Computed values

CHF3 on an amorphous SiO2 surface with an Si-CH3 density of 4.1 nm⁻² (molecularly adsorbed at 0.69 per nm²) was studied in rev-vdW-DF2//r2SCAN+rVV10 (remark: not checked against measurements; one small patch, and a learned potential made the glass), where its adsorption energy, negative when adsorption is favourable equals -0.37 eV.